First-principles data

crystal, method, remark, result
the reaction C2* → 2 C* on Ru(10-11), optB88-vdW//rev-vdW-DF2, not checked against measurements, reaction energy with each species adsorbed separately -1.46 eV
gas-phase reaction Hf(MeCp)H3 → Hf(MeCp)H2 + H, r²SCAN-D4//PBE0-D3(BJ), not checked against measurements, ΔH_diss(298 K) of the bond 322.1 kJ/mol